Simulation summary

At the r2SCAN+rVV10 with HSE06 band edges level, I41md NbP(103) on I-43d Bi4Ge3O12(110) (remark: this method failed a lab check: a barrier's change between two metals on one substrate) shows a p-type SBH of 2.78 eV.
At the r2SCAN+rVV10 level, Pnma SrCO3(101) on P21/c La2SiO5(100) shows an ideal work of separation of 1.04 J/m^2, a closest atomic contact across the interface of 2.43 Å and an interfacial dipole shift of 0.19 eV.
At the r2SCAN+rVV10 with HSE06 band edges level, cubic TbMg(110) deposited on monoclinic V2O5(001) (remark: this method failed a lab check: a barrier's change between two metals on one substrate; 4f levels left out) shows an n-type SBH of 0.24 eV and a p-type SBH of 2.60 eV.
At the r2SCAN+rVV10 with HSE06 band edges level, Pnma Zr3N4(100) on I41/a BaAu2O4(100) shows a valence band offset of the film with respect to the substrate of 1.56 eV and a conduction band offset of the film with respect to the substrate of 0.51 eV.
At the HSE06+SOC level, In0.5Ga0.5As0.3125P0.6875/ZnS0.375Se0.625 on Ge(110) shows a valence band offset of the first layer with respect to the second layer of 0.852 eV, a calculated energy gap of the first layer of 1.552 eV and a calculated energy gap of the second layer of 2.409 eV.
According to HSE06+SOC, the Ge–In0.0625Al0.9375As0.6875P0.3125 heterointerface, strained to GaAs (110) (remark: this method failed a lab check: barrier for electrons) has a conduction band offset of the second layer with respect to the first layer of -0.014 eV.
According to HSE06+SOC, the Al0.6875Ga0.3125P0.375Sb0.625–ZnxCd1−xSe (x = 0.625) heterointerface, strained to InP (110) has a valence band offset of the first layer with respect to the second layer of 1.104 eV, a calculated energy gap of the first layer of 1.358 eV and a calculated energy gap of the second layer of 1.764 eV.
According to r2SCAN+rVV10 with HSE06 band edges, P-31m Ta2N(10-10) on P-31m BaSb2O6(10-11) (remark: this method failed a lab check: a barrier's change between two metals on one substrate) has an n-type SBH of 0.68 eV and a p-type SBH of 4.19 eV.